According to r2SCAN, orthorhombic Zn₂CdWO₆ (space group #44) (remark: doubtful) has a hole mass (harmonic mean over directions) of 1.312 m_e. According to PBEsol, CuSbOSe (space group R3m) has a hole mass (harmonic mean over directions) of 0.435 m_e. According to revPBE+D3(BJ), monoclinic ordered GaP₀.₇₅As₀.₂₅ (space group #8) (-1.5% strain applied along the [010] axis) has a hole mass (harmonic mean over directions) of 0.186 m_e. According to rev-vdW-DF2, monoclinic ordered InSe₀.₇₅S₀.₂₅ (space group #8) has a hole mass (harmonic mean over directions) of 0.118 m_e.